{"compound": "A7 antimony", "system": "point defect Ge_Sb, site fraction 1/32", "method": "PET-MAD-S 1.6 (machine-learned potential)", "substitution energy E_sub [eV]": 0.37}
{"compound": "LaIrIn5", "space_group": "#123", "system": "point defect Ag_Ir, site fraction 1/4", "method": "PBEsol", "substitution energy E_sub [eV]": 0.93}
{"compound": "hexagonal tungsten mononitride", "space_group": "#187", "system": "point defect Mo_W, site fraction 1/18", "method": "LAK", "remark": "doubtful: it includes the strain energy of another functional's geometry", "substitution energy E_sub [eV]": -0.68}
{"compound": "InGaSbAs", "space_group": "#160", "system": "point defect Cd_In, site fraction 1/7", "method": "SCAN", "remark": "doubtful: it includes the strain energy of another functional's geometry", "substitution energy E_sub [eV]": 0.38}